Computed values

At the r2SCAN+rVV10//rev-vdW-DF2 level, the reaction Rh(CH2CHCH2)3* → Rh(CH2CHCH2)2* + CH2CHCH2* on Rh(111) precovered with 10.2 O per nm² (1.57 nm² cell) (remark: the same calculation in rev-vdW-DF2 missed its lab check on clean surfaces' barriers; an adsorbed state may be short-lived; the path may rise further; only an estimate, as no saddle converged; the slab's lower magnetic state isn't used) shows an activation barrier from the adsorbed reactant of 0.21 eV.